Within r2SCAN, ruthenium at the coincidence-lattice interface between the (111) face of Rh and the (0001) face of Ti (lowest-energy site, 1 solute per 1.00 nm², 16:13 coincidence of surface cells, 13.9° rotation, Ti strained 1.6% and 1.6%) (remark: an idealized interface, with no sites tried inside the Ti; a lower structure may exist) is found to have a minimum Ru-Rh distance from the solute of 2.64 Å, a Bader charge of solute Ru of 0.21 e, a Hirshfeld-projected local moment on the Ru impurity atom of 0.00 μB and a Ru solute Voronoi volume of 13.8 Å³.